Calculated properties

Q: What does r2SCAN+rVV10 give for Bi4GeS7 (P-3m1)?
A: The net spin moment is 0.00 μB per atom.

Q: What does DFT-PBEsol give for Hf2Zr8ZnSb5 (I422)?
A: The net spin moment is 0.00 μB per atom.

Task: estimate the DFT-r2SCAN result for PdAg3F6 (P21/c).
Answer: net spin moment 0.10 μB per atom

Q: What does DFT-r2SCAN give for FeNaN (P63mc)?
A: The net spin moment is 0.00 μB per atom.

Q: What does DFT-r2SCAN give for Ga3Zr2 (Fdd2)?
A: The net spin moment is 0.00 μB per atom.

Q: What does DFT-r2SCAN give for TcCd15Hg16O16Se16 (P1) (remark: the magnetic order is undecided)?
A: The net spin moment is 0.06 μB per atom.

Q: What does r2SCAN+rVV10 give for Mo2Zn3O9 (P21/m)?
A: The net spin moment is 0.00 μB per atom.

Task: estimate the HSE06+D3 result for SiSe (Pnma).
Answer: net spin moment 0.00 μB per atom

Q: What does DFT-HSE06 give for Ga2Sr2O5 (Pbca)?
A: The net spin moment is 0.00 μB per atom.

Q: What does optB86b-vdW give for Sb2TeS2 (R-3m)?
A: The net spin moment is 0.00 μB per atom.

Q: What does DFT-r2SCAN give for Pt12CrTi3 (P4/mmm) (remark: the magnetic order is undecided)?
A: The net spin moment is 0.22 μB per atom.

Q: What does DFT-r2SCAN give for TlAlSe2 (I4/mcm)?
A: The net spin moment is 0.00 μB per atom.

Q: What does DFT-HSE06 give for CdMgSeS (Pmn21)?
A: The net spin moment is 0.00 μB per atom.

Q: What does DFT-HSE06 give for CdGeO3 (C2/c)?
A: The net spin moment is 0.00 μB per atom.

Q: What does HSE06+D3 give for SnHgCuAgTe4 (I-4)?
A: The net spin moment is 0.00 μB per atom.

Q: What does DFT-r2SCAN give for CeRuRh (Imma)?
A: The net spin moment is 0.00 μB per atom.